First-principles data

gaseous BCl2(OSiMe3), name: dichloro(trimethylsiloxy)borane by B2GP-PLYP-D3(BJ)//ωB97X-D3(BJ) (remark: not checked against measurements) → vertical ionization potential 10.79 eV, adiabatic ionisation energy 9.69 eV
gaseous Si(nBu)F3, name: butyltrifluorosilane by PBE0-D3(BJ)//ωB97X-D3(BJ) (remark: not checked against measurements) → vertical ionization potential 11.06 eV, adiabatic ionisation energy 10.08 eV
gaseous SiPh, name: phenylsilicon by CCSD(T)//ωB97X-D3(BJ) (remark: not checked against measurements) → vertical ionization potential 6.76 eV, adiabatic ionisation energy 6.60 eV, vertical electron affinity 1.14 eV, EA_adiab 1.24 eV, first VDE of the corresponding monoanion 1.21 eV
gaseous IrCl3Br, name: bromotrichloroiridium by PBE0-D3(BJ)//ωB97X-D3(BJ) (remark: not checked against measurements; a ground state's spin is unsure) → vertical ionization potential 10.08 eV, adiabatic ionisation energy 9.13 eV, vertical electron affinity 4.17 eV, EA_adiab 4.38 eV
gaseous c-Si6H12, name: cyclohexasilane by PBE0-D3(BJ)//ωB97X-D3(BJ) → vertical ionization potential 9.26 eV, adiabatic ionisation energy 8.62 eV
gaseous Si(OMe)2(OiPr), name: isopropoxodimethoxosilicon by B2GP-PLYP-D3(BJ)//ωB97X-D3(BJ) (remark: not checked against measurements) → vertical ionization potential 7.44 eV, adiabatic ionisation energy 5.81 eV, vertical electron affinity 0.44 eV, EA_adiab 1.33 eV, first VDE of the corresponding monoanion 2.24 eV
gaseous CH3Cl, name: chloromethane by B2GP-PLYP-D3(BJ)//ωB97X-D3(BJ) → vertical ionization potential 11.27 eV, adiabatic ionisation energy 11.12 eV
gaseous ZrCl(OH)2, name: chlorodihydroxozirconium by CCSD(T)//ωB97X-D3(BJ) (remark: not checked against measurements) → vertical ionization potential 7.11 eV, adiabatic ionisation energy 6.92 eV, vertical electron affinity 0.60 eV, EA_adiab 0.73 eV, first VDE of the corresponding monoanion 1.22 eV
gaseous c-C4F8, name: octafluorocyclobutane by r2SCAN-D4//ωB97X-D3(BJ) (remark: this method's mean absolute error is over its lab check's limit) → vertical ionization potential 11.20 eV, EA_adiab 0.95 eV
gaseous GeF2(NH2)2, name: diaminodifluorogermane by CCSD(T)//ωB97X-D3(BJ) (remark: not checked against measurements) → vertical ionization potential 10.99 eV, adiabatic ionisation energy 9.98 eV, EA_adiab 0.03 eV, first VDE of the corresponding monoanion 2.47 eV
gaseous Si(NEt2), name: (diethylamido)silicon by r2SCAN-D4//ωB97X-D3(BJ) (remark: not checked against measurements) → vertical ionization potential 6.47 eV, adiabatic ionisation energy 6.19 eV
gaseous YH, name: yttrium monohydride by ωB97M-V//ωB97X-D3(BJ) (remark: not checked against measurements) → vertical ionization potential 6.36 eV, adiabatic ionisation energy 6.35 eV, vertical electron affinity 0.05 eV, EA_adiab 0.20 eV, first VDE of the corresponding monoanion 0.24 eV
gaseous Rh(CO)(CNMe), name: carbonyl(methyl isocyanide)rhodium by CCSD(T)//ωB97X-D3(BJ) (remark: not checked against measurements) → vertical ionization potential 6.93 eV, vertical electron affinity 0.84 eV, first VDE of the corresponding monoanion 2.42 eV
gaseous Si(SiH3)Cl, name: chloro(silyl)silicon by CCSD(T)//ωB97X-D3(BJ) → vertical ionization potential 8.64 eV, adiabatic ionisation energy 8.20 eV
gaseous SrF2, name: strontium difluoride by PBE0-D3(BJ)//ωB97X-D3(BJ) (remark: not checked against measurements) → vertical ionization potential 10.88 eV, adiabatic ionisation energy 10.24 eV, vertical electron affinity 0.74 eV, EA_adiab 0.79 eV, first VDE of the corresponding monoanion 0.93 eV
gaseous FeH2(CO), name: carbonyldihydridoiron by CCSD(T)//ωB97X-D3(BJ) (remark: not checked against measurements; a ground state's spin is unsure) → vertical ionization potential 8.81 eV, first adiabatic ionization energy (cation relaxes to a rearranged structure) 6.61 eV